First-principles data

According to PET-OMat-S+D3(BJ) (machine-learned potential), C10H12As2 (P-1) has a Hill-averaged shear modulus G_H of 5.99 GPa, a VRH Young's modulus of 15.01 GPa and a VRH Poisson's ratio of 0.253.
According to DFT (PBEsol), CoBiO (No. 166) has a V/N of 15.8 A^3/atom.